According to rev-vdW-DF2, the band of the symmetric N-H stretch of weakly hydrogen-bonded NH2 bonded to Si (3 modes per cell) at the reacting site before the step N-H* + Si(nPr)Cl3 → N-Si(nPr)Cl2* + HCl on (0001)-oriented β-Si3N4 with 6.0 NH2 and 6.0 NH surface species per nm² (1.5 nm² cell) has a mean bond distance of the stretching bonds of 1.021 Å.
At the r2SCAN+rVV10 level, the band of the Hf-O stretch of O bonded to C and Hf (one mode per cell) at the reacting site after the step O-H* + Hf(MeCp)2Me(OMe) → O-Hf(MeCp)2(OMe)* + CH4 on α-Al2O3(0001) (hydroxylated, bridging OH: 15.3 nm⁻²) (1.4 nm² cell) (remark: the product may have lower forms) shows a mean bond distance of the stretching bonds of 2.000 Å and a Cartesian force constant of the bonded pair projected onto the bond axis of 13.0 eV/Å².
According to rev-vdW-DF2, the band of the O-H stretch of hydrogen-bonded OH bonded to two Hf (3 modes per cell) at the reacting site before the step O-H* + HfI4 → O-HfI3* + HI on HfO2(-111) (monoclinic, hydroxylated, terminal OH 2.3/nm², bridging OH 2.3/nm²) (1.3 nm² cell) has a mean bond distance of the stretching bonds of 1.012 Å.
At the r2SCAN+rVV10 level, the band of the Si-H stretch of SiH bonded to three Si (one mode per cell) at the reacting site after the step SbH3(g) → SbH2* + H* (at the two atoms of one dimer (bare Si and bare Si)) on Si(001)-2×1 surface without adsorbates (2.4 nm² cell) (remark: the product may have lower forms) shows a mean bond distance of the stretching bonds of 1.491 Å and a Cartesian force constant of the bonded pair projected onto the bond axis of 16.2 eV/Å².
At the rev-vdW-DF2 level, the band of the Si-O stretch of OH bonded to Si (mixed with the motion of the slab's own bonds; bend of OH bonded to Si; the higher in wavenumber of 2 such; 2 modes per cell) at the reacting site before the step O-H* + O-SiMe2(NMe2)* → (O)2SiMe2* + HNMe2 (earlier: SiMe2(NMe2)2 binds at O-H and loses NMe2 as HNMe2) on amorphous SiO2 surface carrying 4.1 × 10¹⁴ OH/cm² (1.5 nm² cell) (remark: one small patch, and a learned potential made the glass) shows a mean bond distance of the stretching bonds of 1.611 Å.